* amorphous gallium zinc oxide with an atomic Ga:Zn ratio of 1:5, Zn atom (bonded to 3 O; to 4 O without the defect; 1.78 Å from the defect) at an O vacancy (charge 0; the missing O was bonded to 1 Ga and 2 Zn; nearest metals Ga at 1.5 Å, Zn at 1.5 Å, Zn at 1.8 Å, Ga at 3.1 Å and Zn at 3.2 Å): LAK on r²SCAN geometries (remark: such values missed their lab check; a learned potential made the glass) C_Q(⁶⁷Zn) 17.7 MHz